At the MACE-MPA-0 (machine-learned potential) level, Ta2MoWC2 in P3m1, No. 156 shows a lowest optical-branch frequency at the BZ center (negative for an imaginary mode) of 54.66 cm-1. According to PBEsol, In5GaAsP3Sb2 in P1, No. 1 has a bulk elastic modulus of 57 GPa. At the PBEsol level, Ag5Al in P4/mmm, No. 123 (+1.5% strain along the [100] axis, no transverse cell relaxation) (remark: without LO-TO splitting) shows a highest phonon wavenumber at q = 0 (without LO–TO splitting) of 242 cm-1. At the r²SCAN level, HfTaIn4 in P4/mmm, No. 123 shows a near-Fermi-level density of states (DOS, window half-width ≈ 0.4 eV) of 0.450 states/eV per atom, an ω_max(Γ) of the simulation cell of 171.0 cm-1 and a mixing energy relative to HfIn2 and TaIn2 in the P4/mmm structure of -5.206 meV atom⁻¹. According to PBEsol, La2Ga2TeSe3 in Pm, No. 6 (remark: doubtful) has a low-frequency dielectric constant of 27.1. According to LDA, InGaP2 in P3m1, No. 156 (under 0.5 GPa) has a computed minimum direct band gap of 0.656 eV. As measured, Ga0.5In0.5P (alloy, F-43m) at ambient pressure has a band gap of 1.98 eV. At the HISS level, CaCuAs in P63/mmc shows a lowest optical-branch frequency at the BZ center (negative for an imaginary mode) of 83.01 cm-1. According to PBEsol, rutile-type ruthenium oxide (+1.5% uniaxial strain parallel to [100]) has a λ_e-ph of 0.947 and an average distance an electron travels between collisions at 300 K of 4.341 nm.